{"compound": "Li6NiCl8", "space_group": "Fm-3m", "method": "DFT-LDA", "formation energy from the elements [eV/atom]": -1.77}